DFT results

At the r²SCAN level, a vacancy of O in wurtzite BeO (P63mc) (charge 0) (remark: leaves out electrons in basins with no nucleus) shows a Be Bader charge (mean of 4 atoms, 1.6 Å from defect centre) of 1.63 e, an O Bader charge (mean of 12 atoms, 2.7 Å from defect centre) of -1.74 e and a q<sub>Bader</sub>(Be) for one atom 2.7 Å from the defect center of 1.72 e.